Calculated properties

With HSE06 hybrid DFT, we obtain for Mo₄Al₃SiGe₄ [Imm2] (remark: doubtful: it includes the strain energy of another functional's geometry) a formation energy referenced to the I4mm phases of MoAlGe and MoSiGe of -8.714 meV atom⁻¹.